Calculated properties

Calculations on α-GeTe in R3m with Boltzmann transport at a constant relaxation time (r²SCAN's bands fitted to HSE06's, with spin-orbit coupling) yield a complexity factor N_v*K* for p-type doping of 10²¹ carriers/cm³ at 600 K of 10.6.

With Boltzmann transport at a constant relaxation time (r²SCAN's bands fitted to HSE06's, with spin-orbit coupling), we obtain for CsTlBr3 in #225 a complexity factor N_v*K* for p-type doping of 10²¹ carriers/cm³ at 600 K of 2.5.